Calculated properties

crystal & system & functional & remark & result \\
\hline
otherwise H-covered Si(001)-2×1 with rebonded SB steps & reaction SiHCl3(g) → SiCl3* + H* (dissociative adsorption) at the two atoms of the upper terrace's last dimer (bare Si and bare Si), 4.73 nm² cell & HSE06-D3(BJ)//r²SCAN+rVV10 & r2SCAN+rVV10 missed its lab check on barriers & ΔE‡ (from the adsorbed state) 0.38 eV; transition-state energy relative to the separated reactants -0.12 eV; barrier for the reverse reaction 2.48 eV; maximum uphill energy along the reaction pathway, from any state to any later one 0.38 eV \\
amorphous SiO$_2$ with 4.1 OH/nm² & reaction O-SiH(NMe2)2* + H2O → O-SiH(NMe2)(OH)* + HNMe2 (co-reactant's ligand exchange; following O-H* + SiH(NMe2)3 → O-SiH(NMe2)2* + HNMe2; the grafted Si is bonded to one O of the surface), 1.45 nm² cell & rev-vdW-DF2//r²SCAN+rVV10 & r2SCAN+rVV10 missed its lab check on barriers; a higher saddle may lie on the way; one patch of a glass that a learned potential made & ΔE‡ (from the adsorbed state) 0.46 eV; transition-state energy relative to the separated reactants -0.03 eV; overall reaction barrier, maximum energy rise from any state to a subsequent state, including product desorption 0.46 eV \\